- Y2MgRh2 (space group Immm): r²SCAN mean imaginary part of the interband dielectric function from 800 to 2500 nm 29
- tetragonal K5UBr8 (space group I-4, #82): r²SCAN+U fully spin-polarised energy range at the top of the valence band 1.68 eV, conduction band edge splitting ΔEc between spin channels 0.77 eV
- monoclinic Na2S3 (space group C2/c, #15): r²SCAN mean net atomic charge of Na from Bader analysis 0.87 e, mean net atomic charge of S from Bader analysis -0.58 e
- MnSnSb (space group Fddd): r²SCAN Mn-site μ_spin magnitude (incl. SOC) 3.60 μB, net spin moment with SOC 3.30 μB per formula unit
- triclinic CsHgPd2F8 (space group P-1, #2): HSE06 largest unsigned sphere-projected magnetic moment among palladium sites 0.30 μB
- LaPtSn2 (space group Cmcm): r²SCAN ε2 at 3 eV excluding the intraband (Drude) term 17, ε2 at 5 eV excluding the intraband (Drude) term 9.1
- rhombohedral Sr3BiO6 (space group R-3, #148): r²SCAN mean net atomic charge of Sr from Bader analysis 1.62 e, mean net atomic charge of Bi from Bader analysis 2.58 e, mean net atomic charge of O from Bader analysis -1.24 e
- fcc Ce: r²SCAN ε2 at 0.5 eV excluding the intraband (Drude) term 138, ε2 at 0.75 eV excluding the intraband (Drude) term 146, ε2 at 1 eV excluding the intraband (Drude) term 79, ε2 at 1.25 eV excluding the intraband (Drude) term 59, ε2 at 1.5 eV excluding the intraband (Drude) term 57, ε2 at 2 eV excluding the intraband (Drude) term 44
- cubic Zr7Bi (space group Fm-3m, #225): r²SCAN reflectivity (450 nm) 55 %, reflectivity (550 nm) 53 %, reflectivity (633 nm) 55 %, reflectivity (650 nm) 55 %
- monoclinic CeZrTaN3 (space group P2_1/m, #11): r²SCAN bare conduction-electron plasma energy Ep 1.77 eV, minimum unscreened plasma energy over polarizations 1.59 eV, lowest volume plasmon energy Ep 14.44 eV, αs (opaque sample) 52 %, visible light transmittance of a 10 nm film 37 %, bandwidth of hyperbolic dispersion 0.00 eV
- LaRhIr2Ga4 (space group R-3m): r²SCAN calculated band gap including spin-orbit coupling 0.00 eV
- tetragonal Hf4RhIn (space group P4/mmm, #123): r²SCAN closest Hf–Rh contact distance 2.82 Å, Hf–Hf nearest-neighbor distance 3.07 Å, closest Hf–In contact distance 3.12 Å
- trigonal KCoSbF6 (space group P3, #143): r²SCAN+U shifted to the HSE06 gap direct absorption edge (α = 1 μm⁻¹) 4.93 eV, calculated energy difference ΔE (absorption onset minus band gap) 0.12 eV, direct absorption edge (α = 10 μm⁻¹) 5.89 eV, direct absorption coefficient at 589 nm 0.00 per μm, ideal solar conversion efficiency of a 0.5 micron thick PV cell without phonon-assisted absorption 0.0 %
- Fe4Rh3Pt (space group Pmma): r²SCAN product of resistivity and electron mean free path along the least favourable axis 15.6 ×10⁻¹⁶ Ω m², spin polarization of the current 66 %
- cubic K2LiInF6 (space group Fm-3m, #225): r²SCAN avg. Bader vol. (K) 18.2 Å3, avg. Bader vol. (Li) 3.0 Å3, avg. Bader vol. (In) 10.7 Å3, avg. Bader vol. (F) 14.7 Å3
- monoclinic PtRhS4 (space group C2/m, #12): r²SCAN+rVV10 ωp 3.49 eV, √⟨v_F²⟩ 5.49 ×10⁵ m/s, ρ·λ 23.2 ×10⁻¹⁶ Ω m², lowest free-carrier plasma energy 2.71 eV, maximum plasma energy ħω_p 3.98 eV, figure of merit ρλ along the optimal transport axis 17.5 ×10⁻¹⁶ Ω m²